Simulation summary

rutile TiO2, Zr_Ti center by DD-RSH-CAM (remark: this charge state isn't settled) -> off-center distance of the Zr dopant, charge state +2 0.11 Å